Within ωB97M-V/SMD//B3LYP-D4, the intermediate in the aqueous cleavage of the Ti-N bond of Ti(OOH)(OH)2-NHTi(OH)3 (a cluster model of titanium nitride in peroxide) by H3PO4 (3 further explicit waters, etchant at 1 mol/L, a path on which the metal first binds the new group; at this point: with the bond whole and a new group other than water on the metal) is found to have a Wiberg bond index of the Ti–N bond to the leaving group of 0.59, a central Ti atomic charge (IAO) of 1.49 e and an intrinsic atomic orbital (IAO) charge of the departing nitrogen of -0.93 e.
the second saddle point on the aqueous HF pathway breaking the Ti-N bond of TiF3-NH2, a cluster model of a surface-oxidised nitride of Ti (3 further explicit waters, etchant at 1 mol/L, a path on which the metal first binds the new group; at this point: Ti-N breaks) was studied in ωB97M-V/SMD//B3LYP-D4, where its Wiberg bond index of the Ti–N bond to the leaving group equals 0.07, its central Ti atomic charge (IAO) equals 1.69 e and its intrinsic atomic orbital (IAO) charge of the departing nitrogen equals -0.85 e.